With LDA, we obtain for Au1 Cu1 Rb2 Te2 (0 1 0) in C2/m, monoclinic (thickness t = 8.1 Å) (remark: doubtful: the gap is so narrow that the bands may be crossed or inverted) a computed Eg^dir of 0.055 eV.
Calculations on trirutile zinc tantalate (0 0 1) (thickness t = 4.6 Å) with r2SCAN yield a computed Eg^dir of 1.220 eV. When bulk ZnTa2O6 (Pbcn) is measured, the band gap is 4.36 eV.